crystal, symmetry, system, functional, remark, maximum zone-center phonon frequency (no LO-TO splitting) [1/cm]
Hf8Rh2AgAu, I4/mmm, under biaxial strain of -2% in the (110) plane, r2SCAN, without LO-TO splitting, 182